{"formula": "amorphous HfO2 with 6.7 OH per 100 Å² of surface", "case": "Hf(NO3)4 adsorbed on a full inhibitor layer of butanethiol (bound by BuSH + OH* → C4H9S* + H2O; 3.3 per nm²), less one molecule per cell,, 1.19 nm² supercell, gas pressure 10 Pa", "xc": "transition-state theory on rev-vdW-DF2//r²SCAN+rVV10", "remark": "not checked against measurements; one patch of a glass that a learned potential made; with estimated vibrations", "log10 θ_eq of the intact molecule at 250 °C, neglecting reactions": -2.1}
{"formula": "bare W(110) slab", "case": "MoO2Cl2 adsorbed on a full inhibitor layer of aniline (bound by aniline → C6H6N* + ½ H2; 2.7 per nm²), less one molecule per cell,, 1.48 nm² supercell, gas pressure 10 Pa", "xc": "transition-state theory on r²SCAN+rVV10", "remark": "not checked against measurements; with estimated vibrations", "log10 θ_eq of the intact molecule at 400 °C, neglecting reactions": 0.0}
{"formula": "amorphous SiO2 with 4.1 OH per 100 Å² of surface", "case": "tricarbonyl(trimethylenemethane)ruthenium adsorbed on a full inhibitor layer of phenylphosphonic acid (bound by PhPO3H2 + OH* → PC6H6O3* + H2O; 3.4 per nm²), less one molecule per cell,, 1.45 nm² supercell, gas pressure 10 Pa", "xc": "transition-state theory on r²SCAN+rVV10", "remark": "not checked against measurements; one patch of a glass that a learned potential made; the slab has a lower form; with estimated vibrations", "log10 θ_eq of the intact molecule at 250 °C, neglecting reactions": -6.7}